First-principles data

At the SG4 level, the neutral Ga_Y defect (next to 1 Ga, 12 Ni and 3 Y) in Y₃Ni₈Ga (Cm, no. 8) (36-atom cell, from the pure elements) (remark: doubtful: it includes the strain energy of another functional's geometry) shows a formation energy of 0.72 eV.

At the PBEsol level, the (010) surface of InGaPSb (Cm) (6.3 Å film) shows an electron affinity of 4.74 eV.

At the HISS level, a (100)-oriented film of Fr₂SnI₄ (about 12 Å thick (on the ordered crystal's own axes), with Cl for the outermost I) shows an ionization potential of 5.14 eV.

At the PBEsol level, a (001)-oriented film of HfSnO₄ (about 10 Å thick (on the ordered crystal's own axes), with S for the outermost O) shows an electron affinity of 5.67 eV.

At the PBEsol level, barium bismuth oxyborate (BaBiBO₄) (C2/m, no. 12) shows a mean electron effective mass of 0.79 electron masses.

According to r2SCAN+SOC, the neutral v_Au defect (next to 12 Au) in CaAu₇ (Fm3̄m, no. 225) (32-atom cell, Au-rich) has a formation energy of 0.62 eV.

At the r2SCAN+rVV10 level, S substituting for Te (site 1 of 2) in SnTe2 (P63mc) (1 in 16) shows a substitution energy of -0.34 eV.

At the PBEsol level, TaPt₂ (Immm, no. 71) shows a transverse speed of sound in a polycrystal of 2.454 km/s and an elastic Debye temperature of 327.4 K.

At the LDA level, trigonal silver fulminate (AgNCO) (R3̄, no. 148) (remark: doubtful: it includes the strain energy of another functional's geometry) shows a formation energy of 0.33 eV per atom.

According to PBEsol, the neutral v_O defect (site 1 of 3) in FeTeO₃F (P2₁/c, no. 14) (48-atom cell) (remark: not the ground state) has a net spin moment of the cell of 38 μB and a largest spin moment on one atom of 3.871 μB.

According to optPBE-vdW, Zr2Ni2Li (P4/mbm) has a density of states within about 0.4 eV of the Fermi level of 0.834 states/eV per atom.

At the HSEsol level, an atomically thin sheet of Hf₃S₄Se₂ (P31m, no. 157) (1 layer) (remark: doubtful) shows an electron affinity of 4.92 eV.

At the HISS level, CaYAsS (R3m, no. 160) shows a hole mass (harmonic mean over directions) of 0.401 m_e, a shear modulus (Hill average) of 47.51 GPa, a Young's modulus (Hill average) of 115.3 GPa, an elastic constant C11 of 132.1 GPa, an elastic constant C12 of 35.15 GPa and an elastic constant C13 of 38.17 GPa.

According to HSE06, the neutral v_O defect (next to 1 Al) in Y₃AlO₆ (R3̄, no. 148) (40-atom cell) has a calculated widest gap near the Fermi level of 3.428 eV and a calculated gap between filled and empty levels of 2.434 eV.

According to PBEsol, Sr2Cu3S3O2 (Imm2) has a formation energy of -1.04 eV per atom.

At the r2SCAN level, the In_Zn defect (6-fold site) in TaZn₂ (P6₃/mmc, no. 194) (1 in 24) shows a lattice constant a of 5.025 Å, a lattice constant c of 8.097 Å, a mean distance from the doped site to its 6 nearest neighbours of 2.614 Å and a change in volume per atom of 1.444 %.